Computed values

Ag2In3 [C2/m] / PBEsol / computed energy band gap: 0.00 eV
tetragonal MnCoTe$_2$ [P-4m2] / PBEsol+DMFT / largest lasting magnetic moment of any d shell in the paramagnetic regime: 3.182 μB / largest instantaneous d-shell magnetic moment: 3.437 μB
MnCoNi2 [P4/mmm], Ti substituting for Mn, 1 in 8 / r2SCAN (remark: doubtful) / a: 3.613 angstrom / cell parameter along the c axis: 3.500 angstrom / average of the 12 shortest interatomic distances from the doping site: 2.536 angstrom / atomic volume change ΔΩ/Ω$_0$: 0.140 %
triclinic Fe$_4$Pt$_5$Ni$_4$ [P-1], neutral Ni$_\text{Pt}$ defect (next to 4 Fe and 8 Pt), 26 atoms/cell / mBEEF / density of states within about 0.4 eV of the Fermi energy: 0.651 states/eV per atom / spin polarisation in the vicinity of the Fermi level: -54.84 % / total magnetic moment per cell: 36.12 μB / maximum spin magnetic moment on a single atom: 3.301 μB
rhombohedral Hf$_2$RhAl$_3$ [R-3m], Ni$_\text{Rh}$ defect, 1 in every 4 substituted / PBEsol / density of states within about 0.4 eV of the Fermi energy: 0.768 states/eV per atom
Sc4TeSe3Cl4 [Fmm2] / SG4 (remark: doubtful) / hole conductivity effective mass (directional harmonic mean): 0.458 m₀
monoclinic La$_2$MnRh$_4$B$_4$ [C2/m] / MACE-MPA-0 (machine-learned potential) / K$_0$: 162 GPa
RbMnAs [P4/nmm], neutral Rb vacancy, 24-atom cell / MGGAC / density of states within about 0.4 eV of the Fermi energy: 0.386 states/eV per atom / total magnetic moment per cell: 0.000 μB / maximum spin magnetic moment on a single atom: 3.913 μB
monoclinic Mg$_2$Zn$_2$S$_3$Se [Pm] / revPBE0 / computed widest DOS gap near the Fermi level E$_F$: 4.165 eV / computed highest occupied to lowest unoccupied eigenvalue gap: 4.165 eV
hexagonal Co$_7$B$_3$ [P6$_3$mc], Mn$_\text{Co}$ defect (site 1 of 3), 1 in every 28 substituted / r2SCAN / density of states within about 0.4 eV of the Fermi energy: 0.634 states/eV per atom / spin polarisation in the vicinity of the Fermi level: -51.07 % / total magnetic moment per cell: 39.23 μB / maximum spin magnetic moment on a single atom: 2.908 μB
tetragonal Mg$_3$WRh$_4$ [I4/mmm] / SOGGA / density of states within about 0.2 eV of the Fermi energy: 0.307 states/eV per atom
triclinic SnSi$_5$C$_2$Ge$_4$ [P1], neutral Va$_\text{Si}$ defect (site 3 of 5), 24 atoms/cell / LDA / density of states within about 0.4 eV of the Fermi energy: 0.172 states/eV per atom